Calculated properties

Task: estimate the HSEsol result for SnSeS (P1) (under biaxial strain of -0.5% in the (001) plane).
Answer: calculated smallest direct gap 1.649 eV

Task: estimate the PBE result for wurtzite silicon carbide (remark: doubtful: it includes the strain energy of another functional's geometry).
Answer: energy relative to the P3m1 structure 3.20 meV/atom

Task: estimate the PBEsol result for Mn$_2$PtNi intermetallic (P4/mmm) (remark: not the ground state; without LO-TO splitting).
Answer: highest zone-center phonon 280 cm⁻¹

Task: estimate the LDA result for colquiriite lithium calcium aluminum fluoride (under biaxial strain of +1.5% in the (0001) plane).
Answer: electron effective mass 0.57 electron masses

Q: What does PBEsol give for Co$_2$NiSn$_2$S$_2$ (cobalt nickel tin sulfide) (C2/m) (+1% uniaxial deformation along [001])?
A: The longest distance from S to its first shell of neighbours is 2.151 Å and the mean transverse strain is -0.269 %.

Task: estimate the PBE result for AuBO2 (R-3m).
Answer: mean Fermi velocity 2.759 10⁵ m/s

Task: estimate the MACE-MPA-0 (machine-learned potential) result for Fe$_2$Co$_3$Pt$_3$ intermetallic (P$\bar{4}$m2) (+1.2% uniaxial deformation along [001]).
Answer: energy relative to the unstrained cell 1.084 meV/atom and uniaxial stress, positive in tension 2.213 GPa

Q: What does PBEsol give for indium monoselenide (I4/mcm) (in the unit cell of InTe)?
A: The lowest optical phonon at the zone centre (negative if imaginary) is -36.10 cm⁻¹.

Task: estimate the PET-OMAD-S (machine-learned potential) result for VNbCN (P4/mmm) (-1.2% biaxial strain in the (001) plane).
Answer: energy relative to the unstrained cell 6.356 meV/atom and mean in-plane stress, positive in tension -9.153 GPa

Task: estimate the mBJ result for Y2Sc4InN7 (Cm).
Answer: electron effective mass 0.41 electron masses

Task: estimate the LDA result for MoSSe (P$\bar{6}$m2) (ordered P$\bar{6}$m2 structure with 5% unlike-atom pairs).
Answer: volume 18.2 Å³ per atom

Q: What does PBE give for a two-dimensional (2D) nanosheet of LuLaGeI$_2$ (biaxially strained in plane by +2.4%) (remark: doubtful)?
A: The ionization energy is 4.64 eV.